First-principles data

At the DFT (PBEsol) level, cassiterite (SnO2) (uniaxial strain ∥ [001]: -2%) shows a strain energy per atom of 4.862 meV/atom and an axial stress under uniaxial loading (tensile positive) of -6.289 GPa.